Calculated properties

[HSE] Cs3SbTe4 (space group I-43m): theoretical least direct gap = 1.54 eV
[r2SCAN+rVV10] In₃P₂ (indium phosphide) (space group Cmc2₁): density = 5.14 g/cm³, energy above competing phases = 47 meV/atom, cohesive energy = 3.24 eV/atom, states at Fermi level = 0.09 per eV per atom
[r²SCAN] Sr2RuH6 (space group Fm-3m): bulk modulus = 53 GPa
[r²SCAN] W2MoN6 (space group P-62m): density = 10.64 g/cm³, energy above competing phases = 84 meV/atom, cohesive energy = 5.97 eV/atom
[r²SCAN] Hf5TaAs3 (space group Pnnm): volume = 19.1 Å³/atom
[r²SCAN] Lu₂RuO₅ (lutetium ruthenium oxide) (space group P2₁/c): volume = 11.8 Å³/atom
[r²SCAN] BaLa₃Mn₄O₁₂ (barium lanthanum manganese oxide) (space group I4/mmm): largest atomic moment = 3.17 μB, magnetisation = 0.74 T, size of the spin polarisation at Fermi level = 100 %, lead of parallel spins over the best other order = 89 meV per magnetic atom
[r2SCAN+rVV10] TaO₅N (space group P1̄): theoretical band gap = 2.70 eV